DFT-PBEsol run on Be2SeS (P-4m2), 2 + 2 superlattice finished: density = 3.453 g/cm³, mean distance to the nearest neighbour = 2.149 Å, lattice constant a = 3.530 Å, lattice constant c = 9.963 Å, mean distance from Se to its 4 nearest neighbours = 2.200 Å, mean distance from S to its 4 nearest neighbours = 2.121 Å
MACE-MPA-0 (machine-learned potential) run on hexagonal Au2AgSn (P-6m2) finished: volume = 22.7 Å³/atom